Calculated properties

| Crystal | Case | Theory | Remark | Harmonic vibrational frequency [1/cm] |
|---|---|---|---|---|
| SiO₂ (amorphous, surface OH: 4.1 nm⁻²) | band of the symmetric C-H stretch of CH2 bonded to C and N (one mode per cell) at the reacting site after the step O-H* + (O)2Hf(NEtMe)2* → (O)3Hf(NEtMe)* + HNEtMe (earlier: Hf(NEtMe)4 binds at O-H and loses NEtMe as HNEtMe, then the grafted group loses NEtMe as HNEtMe to another O-H), 1.5 nm² surface cell | rev-vdW-DF2 | such values missed their lab check in r2SCAN+rVV10; one small patch, and a learned potential made the glass; the product may have lower forms | 2884 |